DFT results

LDA predicts that NaO2F2 (C2/m) has a formation enthalpy of -1.41 eV atom⁻¹.